First-principles data

Within r2SCAN+rVV10, Ce-doped antipolar orthorhombic Pbca ZrO2 with 6.25% of the cation sites occupied by Ce (in-plane lattice fixed to the polar phase's (001) plane at +2% biaxial strain, most stable orientation of this phase, one Zr30Ce2O64 special quasirandom structure) is found to have an effective coordination number (ECN) of Ce of 6.8, a mean bond length around Ce of 2.279 angstrom, an effective coordination number (ECN) of Zr of 6.8, a mean bond length around Zr of 2.166 angstrom, an effective coordination number (ECN) of O of 3.4 and a mean bond length around O of 2.168 angstrom.